Ti3AlN (110) (Pm-3m)/Ru (0001) (P63/mmc) interface, coincidence cell 2 by r²SCAN+rVV10 -> separation work 5.15 J/m2, minimum atom–atom distance between film and substrate 2.36 Å, V_CPD -1.68 eV